Calculated properties

Ru(0001), with a quarter layer of O in hcp hollows (2×2), surface Ru atom (bonded to 9 Ru, and to Cl and Si of the adsorbate; 1.2 Å below the adsorbate-free surface's top heavy atom) beside reacted SiH3Cl (split into ClHSi (on O and Ru) and 2 × H (on Ru)), coverage 0.99 per nm²
functional: PBEsol ΔSCF on r²SCAN+rVV10 geometries
remark: its lab check passed, but had no case like this; other products may be lower
EB(Ru 3d5/2) (EF = 0, calibrated to one experimental line): 279.76 eV
Ru 3d5/2 core-level shift with respect to the substrate line: -0.23 eV